Simulation summary

According to r²SCAN+U, VRbOF<sub>3</sub> in Pbam has a NN V–O separation of 1.60 Å, a NN V–F separation of 1.88 Å and a NN Rb–F separation of 2.84 Å.
At the r2SCAN meta-GGA level, CuPd<sub>3</sub>La<sub>3</sub> in C2/m shows a NN Pd–Cu separation of 2.51 Å, a Pd–Pd nearest-neighbor distance of 2.71 Å, a NN La–Cu separation of 3.04 Å and a NN La–Pd separation of 3.07 Å.
At the r2SCAN meta-GGA level, Sr2AuZn in P21/m shows a NN Au–Zn separation of 2.68 Å and a NN Sr–Zn separation of 3.27 Å.
According to r²SCAN+rVV10, BaY2Te4 in Pnma has a NN Y–Te separation of 3.04 Å and a NN Ba–Te separation of 3.53 Å.